Simulation summary

Compound; Space group; Method; Result
monoclinic AcMn2I8; C2/m, No. 12; r²SCAN+U+rVV10; "energy above the hull (EAH) 156 meV/atom; ρ 4.39 g/cc; ΔHf (incl. SOC) -0.964 eV atom⁻¹"
tetragonal Fe2CoPt; P4/mmm, No. 123; r2SCAN meta-GGA; resistivity × MFP, worst axis 40.4 ×10⁻¹⁶ Ω m²